When a slab model of the tetragonal ZrO<sub>2</sub> (001) surface (P42/nmc, free-standing, 6 cation layers) (hkl in the 3.6 × 3.6 × 5.2 Å cell setting, 2×1 surface supercell, pristine surfaces) is calculated with r2SCAN+rVV10 (remark: this method missed its lab check), the cation layer 1–2 spacing change vs. bulk (layer 1 at surface, avg. of both sides) is 1.7 %, the cation layer 2–3 spacing change vs. bulk (layer 1 at surface, avg. of both sides) is 1.0 % and the cation layer 3–4 spacing change vs. bulk (layer 1 at surface, avg. of both sides) is 0.7 %.
When a slab model of the tetragonal HfO<sub>2</sub> (101) surface (P42/nmc, free-standing, 3 cation layers) (indices defined for lattice constants 3.6, 3.6, 5.2 Å, nothing adsorbed) is calculated with r2SCAN+rVV10 (remark: this method missed its lab check), the cation layer 1–2 spacing change vs. bulk (layer 1 at surface, avg. of both sides) is -2.0 %.
When a free-standing Hf<sub>0.5</sub>Zr<sub>0.5</sub>O<sub>2</sub> slab (parent phase: polar orthorhombic Pca21, orientation: (110), cation layers: 12) (P<sub>s</sub> along c, interleaved Hf and Zr atomic layers, nothing adsorbed) is calculated with r2SCAN+rVV10 (remark: this method missed its lab check), the cation layer 1–2 spacing change vs. bulk (layer 1 at surface, avg. of both sides) is -17.4 %, the cation layer 2–3 spacing change vs. bulk (layer 1 at surface, avg. of both sides) is 7.7 %, the cation layer 3–4 spacing change vs. bulk (layer 1 at surface, avg. of both sides) is -4.7 %, the cation layer 4–5 spacing change vs. bulk (layer 1 at surface, avg. of both sides) is 1.7 %, the cation layer 5–6 spacing change vs. bulk (layer 1 at surface, avg. of both sides) is -1.3 % and the cation layer 6–7 spacing change vs. bulk (layer 1 at surface, avg. of both sides) is 0.6 %.